Simulation summary

At the HSE06 level, F4Rb2V in I4/mmm, no. 139 (moments aligned in the same direction) shows a largest spin moment on one atom of 2.705 μB.